Calculated properties

B3LYP-D4/C-PCM with 12 explicit outer waters run on aqueous [Mn(C6H5O7)(OH)(H2O)4]²⁻, octahedral, sextet, ligand bound by 1 carboxyl O, protonated at alcohol O; ligand, in any protonation state: citrate finished: mean bond length from Mn to the ligand's carboxyl O = 2.187 Å, mean bond length from Mn to hydroxide = 2.109 Å, mean bond length from Mn to water = 2.272 Å, number of hydrogen bonds donated to the outer waters = 5, number of hydrogen bonds accepted from the outer waters = 11
B3LYP-D4/C-PCM with 12 explicit outer waters run on aqueous [Mn(C3H2O4)(H2O)4]⁺, octahedral, quintet, ligand bound by 2 carboxyl O; ligand, in any protonation state: malonate (remark: a structure keeps a stray imaginary mode) finished: mean bond length from Mn to the ligand's carboxyl O = 1.905 Å, mean bond length from Mn to water = 2.108 Å, number of hydrogen bonds donated to the outer waters = 8, number of hydrogen bonds accepted from the outer waters = 4